Simulation summary

With r2SCAN+rVV10, we obtain for tetragonal (P42/nmc) Hf0.5Zr0.5O2 with Ba on 6.25% of the cation sites and compensating vacancies on 3.12% of the O sites (clamped to the polar phase's (001) plane at 0% biaxial strain, in its own lowest orientation, one quasi-random Hf15Zr15Ba2O62 cell) (remark: the tetragonal cell is distorted, and is tetragonal only on average) a volume per cation of 34.16 Å3 and a σ∥ (mean in-plane stress, tensile positive) of -0.9 GPa.

With r2SCAN+rVV10, we obtain for polar orthorhombic (Pca21) ZrO2 with La on 6.25% of the cation sites and compensating vacancies on 1.56% of the O sites ((001) film at -2% biaxial strain, one quasi-random Zr30La2O63 cell, lowest unconstrained path found for polarization reversal in 32 formula units) a cell volume per cation at the saddle point of 33.54 Å3 and a theoretical E_gap (at the transition state) of 4.0 eV.

Calculations on planar-constrained hexagonal h-GaN with 8.33% of the cations replaced by Zn and 8.33% by Si (clamped to the wurtzite phase's (0001) plane at -2% biaxial strain, one quasi-random Ga40Zn4Si4N48 cell) with r2SCAN+rVV10 yield a volume per cation of 22.19 Å3, a ratio of the c to the a lattice parameter of 1.722 and a σ∥ (mean in-plane stress, tensile positive) of -24.2 GPa.

With r2SCAN+rVV10, we obtain for Si/C co-substituted B1-Al0.67Sc0.33N (Si on 2.08% of cation sites, C on 2.08% of anion sites) (stress-free, one quasi-random Al31Sc16SiCN47 cell) a volume per cation of 18.71 Å3.

Calculations on wurtzite AlN alloyed with Ca and Ti at 8.33% and 8.33% of the cation sites, respectively ((0001) film at +1% biaxial strain, one quasi-random Al40Ca4Ti4N48 cell, uniform polarization reversal through the layered hexagonal structure) with r2SCAN+rVV10 yield a cell volume per cation at the saddle point of 19.75 Å3, a c/a (TS) of 1.377 and a theoretical E_gap (at the transition state) of 1.3 eV.

Calculations on t-ZrO2:Nd (P42/nmc) with 6.25% Nd on the cation sublattice and 1.56% charge-compensating V_O on the O sublattice (clamped to the polar phase's (111) plane at +2% biaxial strain, in its own lowest orientation, one quasi-random Zr30Nd2O63 cell) with r2SCAN+rVV10 (remark: the tetragonal cell is distorted, and is tetragonal only on average) yield a volume per cation of 34.82 Å3 and a σ∥ (mean in-plane stress, tensile positive) of 2.8 GPa.

With r2SCAN+rVV10, we obtain for layered hexagonal phase of GaN with an indium cation fraction of 16.7%, constrained to stay flat (clamped to the wurtzite phase's (0001) plane at -3% biaxial strain, one quasi-random Ga40In8N48 cell) a volume per cation of 25.51 Å3, a ratio of the c to the a lattice parameter of 1.904 and a σ∥ (mean in-plane stress, tensile positive) of -13.6 GPa.